[r2SCAN+rVV10] Zr2CBi2 [R-3m]: formation energy per atom = -0.68 eV atom⁻¹
[hybrid DFT (HSE06)] ZrHfO4 [Pc], Si incorporated on the Hf sublattice neighboring Ta incorporated on the Hf sublattice (SiHf–TaHf), ordered alloy structure (remark: some electrons of Si_Hf–Ta_Hf(-2) may be the host's own): defect magnetic moment μ in the q = -2 state = 1 Bohr magnetons
[DFT (r2SCAN)] IrBa3O7 [P4/mbm]: formation energy per atom = -1.96 eV atom⁻¹
[DFT (r2SCAN)] Sc2Se3 [C2/c], (010) surface, terminated by ScSe2 over Sc2Se2: surface energy per unit area = 0.43 J/m²
[r2SCAN+rVV10 with HSE06 band edges] InBa2SbSe5 [Cmc21], Cr incorporated on the In sublattice (CrIn), in the growth environment that most promotes this defect (remark: further charges may be stable; By its imaginary polar vibration the perfect crystal would distort at 0 K, and these numbers are for the undistorted form): defect formation energy E^f for a mid-gap Fermi level = 0.97 eV
[DFT (r2SCAN)] Fe0.5Ni0.5Si [P213], random alloy: mean atomic volume = 10.8 Å³ per atom
[DFT (r2SCAN)] LaAlO3 [I4/mcm], neutral La vacancy, La-rich: E_form = 13.43 eV
[DFT (r2SCAN)] Rh3La [R-3m], (0001) surface, terminated by a half layer of Rh over La: half the trace of the surface stress tensor (tensile positive) = 3.0 N/m
[DFT (r2SCAN)] β-Ni4Mo, (110) surface, terminated by Ni over Ni and Mo: half the trace of the surface stress tensor (tensile positive) = 1.3 N/m
[hybrid DFT (HSE06)] monoclinic ZrO2, Ga incorporated on the Zr sublattice neighboring Y incorporated on the Zr sublattice (GaZr–YZr): pair binding energy for (Ga_Zr–Y_Zr)^-2 formed from Ga_Zr^-1 + Y_Zr^-1 (positive means attraction) = 0.03 eV
[DFT (r2SCAN)] TbMn6Sn6 [P6/mmm], (10-11) surface, ending in 2 Sn over 3 Mn: WF = 4.35 eV
[DFT (r2SCAN)] zinc-blende InP [F-43m], C incorporated on the P sublattice neighboring a P-site vacancy (CP–VP) (remark: at or just beyond a band edge in HSE06): E(0/-2) - E_VBM = 1.10 eV
[r2SCAN+rVV10] As2Se2S [R3m]: layer strain upon isolation from the bulk = -0.3 %, layer-to-layer distance in the crystal = 9.24 Å, distance of closest approach between atoms of different layers = 3.62 Å
[r2SCAN+U] VFeO4-II, (001) surface, terminated by a half layer of Fe over O: magnetization integrated within the sphere around each topmost Fe atom = 3.74 Bohr magnetons
[r2SCAN+U] 9R-NiCsF3, (10-11) surface, terminated by CsF over Cs, from the bulk band edges: ionization potential (IP) = 5.75 eV
[r2SCAN+U] Mo2ZnO4 [Fd-3m], (111) surface, terminated by a half layer of Mo over Zn, from the bulk band edges: ionization potential (IP) = 3.87 eV
[DFT (r2SCAN)] SnCaF6 [R-3], self-trapped hole: polaron stabilization energy = 1.93 eV, energy level above the valence band maximum = 4.43 eV, lattice distortion energy = 2.50 eV, hopping activation energy E_a = 0.37 eV
[DFT (r2SCAN)] IrO2 [P42/mnm], dilute Sn solute (remark: it replaces Ir): solution enthalpy at the solid solubility limit = 0.65 eV, ΔV = 4.4 Å³ per solute atom
[r2SCAN+U] PdNiO3 [R-3], (0001) surface, terminated by Ni over 3 O, from the bulk band edges: CBM depth below vacuum = 4.18 eV
[DFT (r2SCAN)] ZnO [P63mc], Ni migration by the interstitial mechanism, wurtzite, charge +2, unpaired electrons: 2: E_m in the (0 0 1) plane = 1.11 eV, E_m (3D, upper bound) = 1.18 eV
[DFT (r2SCAN)] MgCa4Si2N6 [Fddd], self-trapped electron (remark: no self-trapped carrier was found): polaron stabilization energy = 0.00 eV
[DFT (r2SCAN)] VNbP [Pnma]: nearest-neighbour V–P distance = 2.37 Å, nearest-neighbour Nb–P distance = 2.57 Å
[DFT (r2SCAN)] Zr3AuIn2 [P4/mmm], (001) surface, ending in In over Zr and In: WF = 4.11 eV
[hybrid DFT (HSE06)] Sr6YAlB6O18 [R-3], B-site vacancy (VB) (remark: further charges may be stable): E(-1/-3) - E_VBM = 3.20 eV, E_CBM - E(-1/-3) = 3.62 eV